{"formula": "Ge1 O8 Si1 Zr2", "sg": "I-4", "xc": "DFT-LDA", "V/N [Å^3/atom]": 9.9}